Computed values

crystal & space group & system & expt. & method & remark & result \\
\hline
monoclinic S5Sc8Se7 & C2, monoclinic & - & - & LDA & - & hole mass (harmonic mean over directions) 0.332 m_e \\
cubic AuHfMgZn & F-43m, cubic & - & - & PET-OMat-S (machine-learned potential) & - & lowest optical phonon at the zone centre (negative if imaginary) 93.74 cm⁻¹ \\
rutile SnO2 & P42/mnm & +1% biaxial strain in the (100) plane & - & PET-OMAD-S+D3(BJ) (machine-learned potential) & - & energy relative to the unstrained cell 1.704 meV/atom; mean in-plane stress, positive in tension 2.412 GPa \\
inverse spinel Fe3O4 & - & at 20 GPa & Fe3O4 (inverse spinel, Fd-3m) at ambient pressure: saturation moment per atom = 0.586 μB (low temperature) & HSE & doubtful: the run may have ended in a false, metastable or unconverged electronic or spin state & net moment 2.00 μB per atom \\
monoclinic Ag2Pd5Pt & P2/m, monoclinic & - & - & PET-OMAD-S (machine-learned potential) & - & bulk modulus 174 GPa \\
hexagonal AlHf4O2Zn & P-6m2, hexagonal & - & - & r²SCAN & - & volume 15.4 Å³ per atom \\
Y2Pt2Ag & Immm & - & - & r²SCAN & - & density 10.56 g/cm³; mean distance to the nearest neighbour 2.772 Å; lattice constant a 4.404 Å; lattice constant b 5.999 Å; lattice constant c 8.045 Å; mean distance from the Ag site to its 4 nearest neighbours 2.765 Å \\
tetragonal AgAu2Mg3 & P4/mmm, tetragonal & - & - & GGA-PBEsol & - & resistivity times mean free path, ρλ (in the basal plane) 9.504 10⁻¹⁶ Ω m²; resistivity times mean free path, ρλ (along c) 10.36 10⁻¹⁶ Ω m²; Poisson's ratio (Hill average) 0.323; longitudinal speed of sound in a polycrystal 3.778 km/s; transverse speed of sound in a polycrystal 1.932 km/s; elastic Debye temperature 248.7 K \\